Computed values

According to harmonic transition-state theory on optB88-vdW//rev-vdW-DF2, *SiH3F → *SiH2F + *H over Ru(0001) (remark: the same calculation in rev-vdW-DF2 missed its lab check on barriers; it probably has a faster way to split; no saddle, as the path falls straight to the products; a reactant or product has no intact minimum; further bonds break past the saddle) has a log10 of the backward rate constant in s⁻¹ (300 °C, per site at unit coverages) of 12.6.